Computed values

With r2SCAN, we obtain for AlB (No. 12) an E<sub>f</sub> of -0.01 eV atom⁻¹.
Calculations on Co<sub>2</sub>IrO<sub>4</sub> (No. 31) with r2SCAN+U yield an E<sub>f</sub> of -1.14 eV atom⁻¹.
With r2SCAN, we obtain for F<sub>7</sub>Sr<sub>2</sub>Y (No. 14) an E<sub>f</sub> of -4.33 eV atom⁻¹.
Calculations on Ca<sub>3</sub>GeN<sub>2</sub>Pm<sub>3</sub>Tl (No. 166) with r2SCAN+rVV10 yield an E<sub>f</sub> of -1.03 eV atom⁻¹.
Calculations on CoInSn<sub>2</sub> (No. 164) with r2SCAN yield an E<sub>f</sub> of 0.05 eV atom⁻¹.
With r2SCAN+U, we obtain for Fe<sub>2</sub>MoO<sub>6</sub> (No. 9) an E<sub>f</sub> of -1.71 eV atom⁻¹.
Calculations on GeS<sub>7</sub>TaW (No. 1) with r2SCAN+rVV10 yield an E<sub>f</sub> of -0.72 eV atom⁻¹.
Calculations on Ge<sub>2</sub>SnZr (No. 12) with r2SCAN yield an E<sub>f</sub> of -0.40 eV atom⁻¹.
Calculations on CMg<sub>2</sub>N<sub>2</sub>O (No. 12) with r2SCAN+rVV10 yield an E<sub>f</sub> of -1.45 eV atom⁻¹.
Calculations on Ga<sub>3</sub>N<sub>5</sub>W (No. 4) with r2SCAN yield an E<sub>f</sub> of -0.46 eV atom⁻¹.
Calculations on Ag<sub>2</sub>AlGaO<sub>4</sub> (No. 164) with r2SCAN yield an E<sub>f</sub> of -1.79 eV atom⁻¹.
Calculations on B<sub>2</sub>Mn<sub>6</sub>Si (No. 174) with r2SCAN yield an E<sub>f</sub> of -0.25 eV atom⁻¹.
Calculations on SrPtAs2O5 (Pnma) with r2SCAN yield an E<sub>f</sub> of -1.70 eV atom⁻¹.
With r2SCAN+rVV10, we obtain for S<sub>2</sub>SeTi<sub>2</sub> (No. 12) an E<sub>f</sub> of -1.57 eV atom⁻¹.
With r2SCAN+rVV10, we obtain for CrO<sub>5</sub>Ru (No. 62) an E<sub>f</sub> of -1.48 eV atom⁻¹.
With r2SCAN, we obtain for B<sub>4</sub>Mn<sub>2</sub>W (No. 44) an E<sub>f</sub> of -0.34 eV atom⁻¹.
With r2SCAN, we obtain for Ag<sub>2</sub>FeMg (No. 139) an E<sub>f</sub> of 0.09 eV atom⁻¹.
Calculations on Ge<sub>3</sub>O<sub>5</sub> (No. 14) with r2SCAN yield an E<sub>f</sub> of -1.68 eV atom⁻¹.
Calculations on MoO<sub>5</sub>Sc<sub>2</sub> (No. 14) with r2SCAN yield an E<sub>f</sub> of -3.15 eV atom⁻¹.
With r2SCAN, we obtain for Ta2FeB2 (P4/mbm) an E<sub>f</sub> of -0.72 eV atom⁻¹.
Calculations on SrCoO2F (Pna21) with r2SCAN+U yield an E<sub>f</sub> of -2.44 eV atom⁻¹.
Calculations on Al<sub>2</sub>NO<sub>3</sub>Y (No. 63) with r2SCAN yield an E<sub>f</sub> of -2.91 eV atom⁻¹.
With r2SCAN+U+rVV10, we obtain for CoInO<sub>5</sub>Te (No. 7) an E<sub>f</sub> of -1.37 eV atom⁻¹.
With r2SCAN+U, we obtain for O<sub>3</sub>TaTi (No. 5) an E<sub>f</sub> of -2.76 eV atom⁻¹.